{"formula": "clean InP(110)", "case": "F atom (bonded to 2 In of the surface; one of 2 alike) of reacted ClF3 (split into Cl (on In and P), 2 × F (on In) and F (on P)), areal coverage of 0.68 per square nanometer", "xc": "r2SCAN on r2SCAN+rVV10 geometries", "remark": "other products may be lower", "Q_Bader of F (ground state) [e]": -0.79, "QTAIM charge of F in the presence of the core hole, including the hole's charge [e]": -0.05, "gain in QTAIM electron population of the adsorbate due to the core hole (exaggerates the charge transfer)": 0.24}
{"formula": "amorphous Ga-Zn mixed oxide with a molar Ga-to-Zn ratio of 1:1", "case": "O atom (bonded to 1 Ga and 3 Zn; 1.93 Å from the defect) at an O vacancy (charge +2; the missing O was bonded to 1 Ga and 2 Zn; nearest metals Zn at 1.9 Å, Ga at 2.4 Å, Zn at 2.4 Å, Ga at 2.7 Å and Zn at 2.8 Å)", "xc": "DFT (r2SCAN)", "remark": "not checked against measurements; a learned potential made the glass; without the cell's charged background, about 0.2 eV higher per unit of positive charge; with the core hole its sign may differ", "initial-state contribution to the O 1s binding energy shift from the average over O atoms in the defect-free film [eV]": 0.05, "initial-state contribution to the O 1s binding energy shift, referenced to the same atom with no defect present [eV]": 0.64}
{"formula": "t-phase ZrO₂ (P42/nmc) with 6.25% Ca (cation-site basis) and 3.12% compensating O vacancies (O-site basis)", "case": "film constrained in plane to the (111) net of the polar phase, biaxially strained by -2%, own lowest-energy orientation, alloy modeled by one Zr₃₀Ca₂O₆₂ SQS", "xc": "DFT-PBEsol", "remark": "the same calculation in r2SCAN+rVV10 missed its lab check; the tetragonal cell is distorted, and is tetragonal only on average", "energy relative to the antipolar Pbca film [meV per formula unit]": -29.7}
{"formula": "bare (-111) surface of monoclinic ZrO₂", "case": "surface Zr atom (bonded to 6 O, and to S of the adsorbate; 1.1 Å below the adsorbate-free surface's top heavy atom) beside intact adsorbed BuSH, areal coverage of 0.75 per square nanometer", "xc": "r2SCAN ΔSCF on r2SCAN+rVV10 geometries", "remark": "its lab check passed, but had no case like this; at best metastable, as a reacted form is lower; less sure for a transition metal in a compound", "EB(Zr 3d5/2) − EB(substrate Zr 3d5/2) [eV]": 0.07, "initial-state contribution to the substrate-referenced zirconium 3d5/2 binding-energy shift [eV]": 0.12, "final-state contribution to the Zr 3d5/2 core-level shift relative to the substrate peak [eV]": -0.05}